Calculated properties

Calculations on Ag2AuS2(101) (I4/mmm) (10.8 Å film) with vdW-DF-C09 (remark: doubtful: it includes the strain energy of another functional's geometry) yield a surface energy of 0.60 J/m2.